First-principles data

Formula	Symmetry	Method	Enthalpy of formation [eV/atom]
Al2InP2Sb	#44	LDA	-0.3